tetragonal ZrPdPtSi2 (space group I-4m2, tetragonal) was studied in DFT (PBEsol), where its mean atomic volume equals 15.7 Å3/atom.